Task: estimate the DFT-r2SCAN result for a P substitutional on Al in wurtzite AlN (P63mc) (defect charge +2, point group C3v).
Answer: mean distance from P to 4 N neighbours (for the defect's P) 1.693 Å and net spin moment 0 μB